Calculated properties

| Formula | Symmetry | System | Functional | Remark | Result |
|---|---|---|---|---|---|
| alpha-cristobalite SiO2 (101) surface carrying 4.9 × 10¹⁴ NH2/cm² | - | gain peak (mostly the bend of NH bonded to Hf and Si) in the infrared difference spectrum (after less before, reacting groups only, field normal to the surface, 20 cm-1 line width) of the step N-H* + HfCl4 → N-HfCl3* + HCl, 1.6 nm² surface cell | r²SCAN+rVV10 | such values missed their lab check in r2SCAN+rVV10; one of several forms of this termination; the product may have lower forms | harmonic normal-mode frequency 1121 cm-1 |
| clean (0001) face of α-phase Al2O3 | - | band of the Si-O stretch of O bonded to three Al and Si (mixed with the skeletal bend at Al bonded to six O; symmetric Al-O stretch of O bonded to three Al and Si; one mode per cell) at the reacting site after the step SiMe3(NMe2) → SiMe3* + NMe2*, 1.4 nm² surface cell | PBEsol | such values missed their lab check in r2SCAN+rVV10; the product may have lower forms; less sure, as it couples to atoms that were held | harmonic normal-mode frequency 685 cm-1 |
| c-Si | - | (B_Si–Fe_i) defect complex, charge 0, C3v symmetry, local vibrational mode: the 2nd highest of 2 found about its light atoms, 2-fold degenerate | r²SCAN | further local modes may be missing | mode frequency (harmonic) 552 cm-1; ω_harm (64-site cell, 1 k-point) 549 cm-1; mode wavenumber in the harmonic approximation (defect B as B-10 rather than B-11) 571 cm-1 |
| beta-Si3N4 | - | Mg_Si, charge -2, Cs symmetry, local vibrational mode: the 3rd highest of 3, mostly of atoms other than the defect's Mg | r²SCAN | may lie within the host's longitudinal optical band | mode frequency (harmonic) 1187 cm-1; ν̃_harm (¹⁴N → ¹⁵N at an N 1.94 Å from the defect Mg) 1159 cm-1 |
| o-HfO2 | Pca2_1, orthorhombic | (H_i–O_i) defect complex, charge +1, at a 3-fold site of O, C1 symmetry, local vibrational mode: the 4th highest of 4, a bend or wag of H across its bond to O | r²SCAN | the structure may be metastable in r2SCAN; may lie within the host's longitudinal optical band | mode frequency (harmonic) 821 cm-1 |
| alpha-Ge | - | (Si_Ge–H_i) defect complex, at the measured lattice, charge +1, C3v symmetry, local vibrational mode: the highest of 4, an asymmetric Si-H-Ge stretch | HSE06 | rough, as the stretch pulls hard on its neighbours | ω_harm (64-site cell, 1 k-point) 1989 cm-1 |
| fluorinated monoclinic ZrO2(-111), with 18.0 F per nm² | - | band of the antisymmetric Zr-F stretch of F bonded to three Zr (mixed with the Zr-F stretch of F bonded to two Zr; 3 modes per cell), 1.3 nm² surface cell | r²SCAN+rVV10 | such values missed their lab check in r2SCAN+rVV10 | ω_harm (intensity-weighted mean) 512 cm-1 |
| h-BN | P63/mmc | vacancy of B next to interstitial H, at the measured lattice, charge -1, C2v symmetry, local vibrational mode: the only one, mainly a stretch of N-H | RPBE | - | mode frequency (harmonic) 3189 cm-1 |
| HfSiO4 | I4_1/amd, tetragonal | (N_O–H_i) defect complex, charge +2, C1 symmetry, local vibrational mode: the 3rd highest of 4, an asymmetric O-N-Si stretch, in a phonon gap | RPBE at r²SCAN's lattice | its lab check passed, but had no case like this | mode frequency (harmonic) 821 cm-1 |
| pristine Cu(111) slab | - | band of the bend of CH bonded to two C (mixed with the bend of CH bonded to two C and Cu; bend of NH bonded to C and two Cu; the 2nd highest in wavenumber of 8 such; one mode per cell) at the reacting site after the step aniline → NHPh* + H* (aniline dissociates at a bond to H), 0.9 nm² surface cell | r²SCAN+rVV10 | such values missed their lab check in r2SCAN+rVV10; the product may have lower forms | harmonic normal-mode frequency 1326 cm-1; ν̃_harm with H replaced by ²H 1048 cm-1 |
| 4H-SiC | P63mc | B on Si's site next to interstitial C, 4H polytype, charge +1, Cs symmetry, local vibrational mode: the 4th highest of 5, mostly of atoms other than the defect's C and B, in a phonon gap | r²SCAN | its lab check passed, but had no case like this | mode frequency (harmonic) 706 cm-1 |
| gaseous Co(CO)⁻ | - | triplet, anion of: carbonylcobalt | ωB97X-D3(BJ) | - | harmonic vibrational wavenumber (mode 1 of 4, in increasing order) 303 cm-1; harmonic vibrational wavenumber (mode 2 of 4, in increasing order) 306 cm-1; harmonic vibrational wavenumber (mode 3 of 4, in increasing order) 541 cm-1; harmonic vibrational wavenumber (mode 4 of 4, in increasing order) 1895 cm-1 |